amorphous-phase InGaZnO₄, Ga atom (with a share of the trapped electrons; neighbours O at 1.85, 1.88 and 1.89 Å; nearest metal Zn at 2.48 Å; 1.71 Å from the defect) at an O vacancy (charge 0; the missing O was bonded to 1 Ga and 2 Zn; nearest metals Zn at 1.6 Å, Ga at 1.7 Å, Zn at 1.8 Å, Zn at 2.7 Å and Zn at 3.3 Å) by r2SCAN ΔSCF (remark: not checked against measurements; a learned potential made the glass) → Ga 2p XPS binding energy shift vs. the mean over Ga atoms in the defect-free film -0.42 eV